Computed values

(1 0 1) Ba1 Bi2 Mg2 surface [I4/mmm, #139], 17.6 Å film by mBEEF -> EA 3.8 eV
LiZnCl3 [C2/m], sheet, 2 layers by r2SCAN+D3(BJ) -> EA 2.9 eV
(1 1 0) Pd3 Se4 Tl2 surface [Fmmm, #69], 10.8 Å film by vdW-DF2 -> EA 5.0 eV
Ga5P2Sb3 [Imm2], (100) surface, 8.3 Å film by DFT-PBEsol -> EA 4.1 eV
(11-20) Mo1 N2 Zn1 surface [P6_3/mmc, #194], 5.8 Å film by DFT-PBEsol -> EA 4.0 eV
ReSTe [P-1], sheet, 3 layers by TASK -> EA 3.9 eV
Br1 Cl1 O2 Sc2 [Pmm2, #25], free-standing 2D crystal, 2 layers by HISS (remark: doubtful) -> EA 3.2 eV
(0 1 0) Mg1 S2 Te1 Zn2 surface [Imm2, #44], 10.2 Å film by MS0 -> EA 3.5 eV
Li2ZrF6 [P-31m], (10-11) surface, 12.6 Å film by DFT-PBEsol -> EA 3.3 eV
(1 1 0) Cr1 Cs2 F6 surface [Fm-3m, #225], 9.4 Å film by DFT-r2SCAN -> EA 6.1 eV
At [Cmce, #64], free-standing 2D crystal, 4 layers by vdW-DF-cx -> EA 4.9 eV
Ba3Zn2P4 [C2/m], (010) surface, 4.3 Å film by DFT-r2SCAN -> EA 1.7 eV